Simulation summary

Within r2SCAN, an O atom (bonded to 3 In; 3.77 Å from the defect) at interstitial H (charge +1; as a hydroxyl; nearest metals In at 2.4 Å, Zn at 2.5 Å, Zn at 2.6 Å, In at 2.6 Å and Ga at 2.7 Å) in InGaZnO<sub>4</sub> in the amorphous phase (remark: such values missed their lab check; a learned potential made the glass; the sign means little, as η is near 1) is found to have a quadrupole coupling C_Q of ¹⁷O of 4.53 MHz and a field-gradient asymmetry η of 0.95.